{"formula": "MgGe₁₂", "case": "freestanding sheet", "xc": "r2SCAN", "avg. NN distance rNN [angstrom]": 2.402, "thickness d from the bottommost to the topmost atom [angstrom]": 4.323, "length of lattice vector a [angstrom]": 7.036, "average of the 3 shortest interatomic distances from the Ge site [angstrom]": 2.345}
{"formula": "ferroelectric lithium metatantalate", "sg": "#161", "case": "+3.38% shear deformation between [0001] and [112̄0]", "xc": "HSE06", "avg. NN distance rNN [angstrom]": 1.928, "shortest O nearest-neighbour distance [angstrom]": 1.895, "longest O bond length in the first coordination shell [angstrom]": 2.309}
{"formula": "AgAu₃In", "sg": "#2", "case": "using the AgCu₃In cell parameters", "xc": "PBEsol", "avg. NN distance rNN [angstrom]": 2.519, "average Au-site bond length (first coordination sphere) [angstrom]": 2.750}
{"formula": "Ti₃Ru₄Ge₄", "sg": "#71", "case": "using the Hf₃Ru₄Ge₄ cell parameters", "xc": "r2SCAN", "avg. NN distance rNN [angstrom]": 2.535, "average Ti-site bond length (first coordination sphere) [angstrom]": 2.898}